{"formula": "MnCo3Al4", "sg": "P4/mmm", "case": "(110) surface, 6.0 Å film", "xc": "WC", "density of states within about 0.2 eV of the Fermi level [states/eV per atom]": 0.751, "spin polarisation near the Fermi level [%]": -15.22, "largest spin moment on one atom [μB]": 3.197}
{"formula": "In7GaSe6S2", "sg": "#1", "case": "neutral In vacancy (site 4 of 7), 32-atom cell, chemical potentials of the pure elements", "xc": "SCAN+rVV10", "remark": "doubtful: it includes the strain energy of another functional's geometry", "formation energy [eV]": 2.59}